DFT results

cyclo-C(O)CCHCH2CCHCHCH2_ads at the Rh(211) surface; rev-vdW-DF2 (remark: this method missed its lab check); formation energy (gas-phase references: H2O, CH4, H2) 7.86 eV
substitutional F at the O site in low-density amorphous InGaZnO4 (ρ = 5.24 g/cm³), in place of an O atom that was bonded to Ga at 1.80 and 1.87 Å and Zn at 1.95 Å, Fermi level at the bottom of the conduction band, with 1/2 F2 and 1/2 O2 as references; HISS (remark: a learned potential made the glass; not checked against measurements; one site in one model; the ion has left its site, so it's more like an interstitial near a neutral vacancy); defect formation energy, q = -1 0.32 eV
CH3CCH3 on W(110); optB88-vdW//rev-vdW-DF2 (remark: the same calculation in rev-vdW-DF2 missed its lab check); formation energy (reference species: CH4(g), H2(g)) 1.66 eV
one F atom replacing one O atom in amorphous In-Ga-Zn oxide (In:Ga:Zn atomic ratio 1:1:2), in place of an O atom that was bonded to Ga at 1.80 and 1.88 Å and Zn at 1.96 Å, Fermi level at the bottom of the conduction band, with 1/2 F2 and 1/2 O2 as references; HSE (remark: a learned potential made the glass; not checked against measurements; one site in one model); defect formation energy, q = +1 -0.05 eV; defect formation energy, q = -1 0.86 eV
O interstitial in amorphous In-Ga-Zn-O (In:Ga:Zn = 1:4:1), at a site where it rests at charge 0 as a peroxide ion, with O bonded to Ga at 1.85 Å, and O bonded to Ga at 1.87 Å, Ga at 2.26 Å, Fermi level at the conduction band minimum, against ½O2; HSE06 (relaxed in HSE06) (remark: a learned potential made the glass; not checked against measurements, and a related check on crystals missed; one site in one model; includes a lasting rearrangement of the glass); defect formation energy, q = -2 -1.89 eV
N on O's site in amorphous In-Ga-Zn oxide (In:Ga:Zn = 1:3:2), at an O site originally bonded to Ga at 1.85 Å, Ga at 1.87 Å, Ga at 1.89 Å, Fermi level at the conduction band minimum, against ½N2 and ½O2; HISS (remark: a learned potential made the glass; not checked against measurements, and a related check on crystals missed; one site in one model); defect formation energy, q = +1 6.39 eV; defect formation energy, q = -1 2.75 eV
CF2C(O)CC(CF3)O on Ir(211); optB88-vdW//rev-vdW-DF2 (remark: the same calculation in rev-vdW-DF2 missed its lab check); formation energy referenced to gas-phase H2O, CH4, HF and H2 7.94 eV
O vacancy near the o-Hf0.5Zr0.5O2(100)/a-SiO2 interface, 4.5 Å into the orthorhombic Hf0.5Zr0.5O2 from interface 2, at a site bonded to 1 Hf + 2 Zr, Fermi level at the VBM of orthorhombic Hf0.5Zr0.5O2, against O2 molecules; HSE (remark: one site in one model; not checked against measurements); formation energy (q = +2) -1.19 eV; formation energy (q = +1) 2.48 eV; formation energy (q = 0) 6.51 eV; formation energy (q = -1) 11.62 eV; formation energy (q = -2) 16.71 eV
Al(N(CH3)2)2 adsorbed on Al-terminated γ-TiAl(110); optB88-vdW//rev-vdW-DF2 (remark: the same calculation in rev-vdW-DF2 missed its lab check); formation energy referenced to solid Al and gas-phase CH4, NH3 and H2 0.76 eV
an interstitial H2 molecule in amorphous In-Ga-Zn oxide (In:Ga:Zn = 3:1:2), mean over sites beside voids, Fermi level at the conduction band minimum, against H2 gas; DD-PBE0 (remark: a learned potential made the glass; not checked against measurements); formation energy of molecular H2 (q = 0) 0.22 eV
one N atom replacing one O atom in amorphous In-Ga-Zn oxide (In:Ga:Zn atomic ratio 3:1:1), relative to half a molecule each of N2 and O2, electron chemical potential at the CBM, O site with original nearest neighbours Zn at 2.00, 2.06 Å and In at 2.12, 2.21 Å; HISS (remark: a learned potential made the glass; not checked against measurements, and a related check on crystals missed; a single hole may be bound too weakly; one site in one model); defect formation energy, q = 0 4.96 eV
CF2C(O)CC(CF3)O on Cu(111); optB88-vdW//rev-vdW-DF2 (remark: the same calculation in rev-vdW-DF2 missed its lab check); formation energy referenced to gas-phase H2O, CH4, HF and H2 10.40 eV
SiCl2SiCl3 on the Si-terminated (111) surface of CoSi2 precovered with 2.7 Co/nm², A = 1.12 nm²; r2SCAN+rVV10//rev-vdW-DF2 (remark: the same calculation in rev-vdW-DF2 missed its lab check on clean surfaces; may include the slab's own magnetism; an adsorbate has partly split); formation energy (gas-phase references: HCl, SiH4, H2) -6.52 eV; coverage-induced change in adsorption energy from the clean surface (positive if weaker) -1.11 eV
cyclo[CCCHCHCH] adsorbed on Si-terminated C49-TiSi2(021) (axes a < c < b); RPBE//rev-vdW-DF2 (remark: the same calculation in rev-vdW-DF2 missed its lab check); formation energy (reference species: CH4(g), H2(g)) 7.15 eV
MoNCl2 adsorbed on Mo/N-terminated β-Mo2N(001); optB88-vdW//rev-vdW-DF2 (remark: the same calculation in rev-vdW-DF2 missed its lab check); formation energy referenced to solid Mo and gas-phase HCl, NH3 and H2 -3.24 eV
Ta(CH2)(CH3)2Cl2 adsorbed on N-terminated ε-TaN(10-11); RPBE//rev-vdW-DF2 (remark: the same calculation in rev-vdW-DF2 missed its lab check); formation energy referenced to solid Ta and gas-phase CH4, HCl and H2 -0.66 eV